Computed values

We ran HSE12s+SOC on a Zn substitutional on Ta (Zn_Ta) (14-fold site) in Ta2Se (space group P4/nmm) (1/16 substitution) and found that its density of states N(E) averaged over approximately EF ± 0.4 eV is 0.406 states/eV per atom.
When BaLaZrTiN5 (space group I4/mmm) is calculated with DFT (PBEsol), the density of states N(E) averaged over approximately EF ± 0.4 eV is 0.537 states/eV per atom and the alloy formation enthalpy from the P4/mmm parent compounds BaLaTi2N5 and BaLaZr2N5 is 3.218 meV per atom.